Calculated properties

formula & case & method & remark & principal component of A(¹⁷⁷Hf) with the smallest absolute value [MHz] & ¹⁷⁷Hf A-tensor eigenvalue of intermediate magnitude [MHz] & hafnium-177 hyperfine interaction tensor eigenvalue farthest from zero [MHz] \\
\hline
monoclinic HfO$_{2}$ & rhodium substitutional on hafnium, charge 0, spin 1/2, about C1 symmetry, nucleus: Hf with 7 O at 2.04 to 2.22 Å, 3.17 Å from the atom with the most spin & HSE & hardly checked against measurements for such a metal; the isotropic part lacks core polarization & 13.1 & 13.7 & 16.5 \\